DFT results

r2SCAN predicts that Y3Th2CoC2 (Pmmm, orthorhombic) has an E_f of -0.20 eV per atom. r2SCAN gives RbBaNi2H6 (Fm-3m, cubic) an E_f of -0.21 eV per atom. r2SCAN+rVV10 gives LiScNi2Sb2 (P-4m2, tetragonal) an E_f of -0.63 eV per atom. r2SCAN gives MgNi2Ga (Fm-3m) an E_f of -0.30 eV per atom. r2SCAN predicts that zinc-blende gallium arsenide has an E_f of -0.45 eV per atom. As measured, it has a formation enthalpy of -17.7 kcal/mol (298 K). r2SCAN gives ScTiBe2Ge2 (P63/mmc) an E_f of -0.54 eV per atom. PBEsol predicts that SnSb2 (P-3m1) has an E_f of 0.01 eV per atom. r2SCAN gives NdAu2Si2 (I4/mmm) an E_f of -0.66 eV per atom. r2SCAN+rVV10 predicts that Cd2SeCl2 (I-4m2, tetragonal) has an E_f of -1.07 eV per atom. r2SCAN predicts that KNa2MgP (P4/nmm, tetragonal) has an E_f of -0.45 eV per atom. r2SCAN+rVV10 predicts that TlHgBr3 (P4/mmm) has an E_f of -0.71 eV per atom. r2SCAN+rVV10 gives Li4S (I4_1/amd, tetragonal) an E_f of -0.80 eV per atom. r2SCAN gives Pt2CuGe3 (P-4m2, tetragonal) an E_f of -0.23 eV per atom. r2SCAN gives MgAg2Zn (P4/mmm) an E_f of -0.13 eV per atom. r2SCAN+rVV10 gives Cs2ThCl6 (Fm-3m, cubic) an E_f of -2.54 eV per atom. Experiment gives Cs2ThCl6 (P-3m1) a formation enthalpy of -508.7 kcal/mol, or -2.451 eV/atom (298 K, solution calorimetry). rev-vdW-DF2 predicts that RbI2 (P-1) has an E_f of -0.99 eV per atom. r2SCAN+rVV10 predicts that NaCl-type thorium monosulfide has an E_f of -2.08 eV per atom. Experiment gives it a formation enthalpy of -395.4 kJ/mol, or -2.049 eV/atom (298.15 K). r2SCAN+rVV10 gives hR3-calcium disilicide an E_f of -0.44 eV per atom. Experimentally, CaSi2 (C12, R-3m) has a formation enthalpy of -151 kJ/mol (298 K). r2SCAN+rVV10 gives RbLiSe (P4/nmm, tetragonal) an E_f of -1.39 eV per atom. r2SCAN predicts that LiFe2Ir2P12 (C2/m) has an E_f of -0.56 eV per atom. HSE06+D3 gives ScSeBr (Pmmn) an E_f of -1.95 eV per atom. r2SCAN+rVV10 predicts that CaSn2As2 (R-3m) has an E_f of -0.63 eV per atom. r2SCAN predicts that HgCd2 (I4/mmm) has an E_f of 0.00 eV per atom. r2SCAN+rVV10 gives lithium metaborate (I-42m, tetragonal) an E_f of -2.53 eV per atom. Experimentally, LiBO2 (P21/c) has a formation enthalpy of -1032.2 kJ/mol (298.15 K).